Computed values

RhMnP (space group P31m, no. 157), rhodium-site ruthenium (Ru_Rh), 1 in 9 by AM05 → density of states within about 0.4 eV of the Fermi level 0.582 states/eV per atom, spin polarisation near the Fermi level -41.23 %, net spin moment of the cell 28.36 μB, largest spin moment on one atom 3.249 μB
Pt2Ta2ZrSe10 (space group P3m1, no. 156), platinum-site antimony (Sb_Pt) (site 2 of 2), 1 in 6 by rVV10 → density of states within about 0.4 eV of the Fermi level 0.386 states/eV per atom
WTaS4 (space group P-6m2, no. 187) by LDA → density of states within about 0.4 eV of the Fermi level 0.348 states/eV per atom
AuIrHf4 (space group P4/mmm, no. 123), gold-site indium (In_Au), 25% In by PBEsol → density of states within about 0.4 eV of the Fermi level 0.606 states/eV per atom
Nb7Ta5 (space group Cmmm, no. 65), neutral tantalum monovacancy (V_Ta) (site 1 of 3), 24-atom cell by LDA → density of states within about 0.4 eV of the Fermi level 1.345 states/eV per atom
In4Lu2C3At6 (space group C2/m, no. 12) by r²SCAN+D3(BJ) → density of states within about 0.4 eV of the Fermi level 0.146 states/eV per atom, energy of mixing from Lu2CAt2 and In2CAt2 in the P-3m1 structure -10.52 meV/atom
VMoTa2S8 (space group Pmm2, no. 25), neutral sulfur monovacancy (v_S) (next to 1 Mo and 2 Ta), 24-atom cell by r2SCAN → density of states within about 0.4 eV of the Fermi level 0.311 states/eV per atom, spin polarisation near the Fermi level -20.43 %, net spin moment of the cell 4.863 μB, largest spin moment on one atom 1.304 μB
La3O8 (space group P-31m, no. 162) by vdW-DF-cx+U+SOC → density of states within about 0.4 eV of the Fermi level 1.613 states/eV per atom
In5AuLa (space group P4/mmm, no. 123), indium-site lead (Pb_In) (12-fold site), 1 in 20 by r²SCAN+rVV10 → density of states within about 0.4 eV of the Fermi level 0.422 states/eV per atom
Pt2CuZn (space group R-3m), neutral Cu vacancy, 36-atom cell by HSEsol → density of states within about 0.4 eV of the Fermi level 0.383 states/eV per atom
Ni3ZnC (space group Pm-3m), Ga substituting for Zn, 1 in 8 by LDA → density of states within about 0.4 eV of the Fermi level 0.679 states/eV per atom
Zr3HfSb2P2 (space group P3m1, no. 156), phosphorus-site sulfur (S_P) (next to 3 Hf and 3 Zr), 1 in 8 by r2SCAN → density of states within about 0.4 eV of the Fermi level 0.269 states/eV per atom
Cu2Zr2Si2AsP (space group P4mm, no. 99) by r2SCAN → density of states within about 0.4 eV of the Fermi level 0.181 states/eV per atom
Sn7Y3 (space group Cmmm, no. 65) by r2SCAN → density of states within about 0.4 eV of the Fermi level 0.377 states/eV per atom
Pt2CoFeO6 (space group Cmmm, no. 65) by r²SCAN-L → density of states within about 0.4 eV of the Fermi level 0.417 states/eV per atom, spin polarisation near the Fermi level -78.52 %, largest spin moment on one atom 3.757 μB
MgSc3N (space group P1), neutral Sc vacancy (site 3 of 6), 30-atom cell by r2SCAN → density of states within about 0.4 eV of the Fermi level 0.892 states/eV per atom